DFT results

Compound, Symmetry, System, Functional, Remark, Result
Rb₅Na₂Er₃(IO₃)F₁₅, "P3m1, trigonal", -, r2SCAN+rVV10, 4f moments left out, net magnetic moment 0.00 μB/atom
LaYZnGaGeAsO2, R3m, -, r²SCAN, -, energy above competing phases 77 meV/atom
(NO₂)B₂F₇, "C2, monoclinic", -, r2SCAN+rVV10, -, density 2.23 g/cm³; energy above competing phases 12 meV/atom; cohesive energy 4.65 eV/atom
AlTiTaO6, P42nm, -, r2SCAN+U, -, formation energy -3.28 eV/atom
Ca₃MoN₃, "P6₃/m, hexagonal", -, r²SCAN, -, bulk modulus 51 GPa
NaLi₃Be₂F₈, "Pmma, orthorhombic", -, r²SCAN, -, theoretical least direct gap 8.61 eV
Hf₃ZrNb₂Al₂, "P-6m2, hexagonal", (0001) face, r²SCAN, -, surface energy 2.00 J/m2
BeP2, P21/c, -, DD-r2SCANH, -, theoretical band gap 1.81 eV